DFT (r2SCAN) predicts that hexagonal Ba6Ge3Si2SnZn6 (P-62m) has a heat of formation of -0.56 eV atom⁻¹.

HSE12s predicts that a monoclinic F6FeMgSn(100) slab (C2) (7.9 Å thick layer) has a highest spin magnetic moment among all atomic sites of 3.598 Bohr magnetons.